Crystal  Symmetry  Case  Theory  Density of states within about 0.4 eV of the Fermi level [states/eV per atom]
orthorhombic palladium diselenide  -  neutral Pd vacancy defect, 24-atom cell  rVV10  0.592
TaWN2  P-6m2  -  DFT-PBE  0.406
SrAl2Si2  P-3m1  neutral Al-on-Si antisite defect, 30-atom cell  DFT-PBEsol  0.222
AuCuInSn  P3m1  -  DFT-PBE  0.340